Calculations on O$_2$ on Rh(111) with 3.0 preadsorbed CH$_2$CHCH$_2$ per nm² (1.01 nm² cell) with rev-vdW-DF2 yield a shortest O-Rh distance (adsorbate O, surface Rh) of 1.98 angstrom and an oxygen–oxygen bond length in the adsorbate of 1.46 angstrom.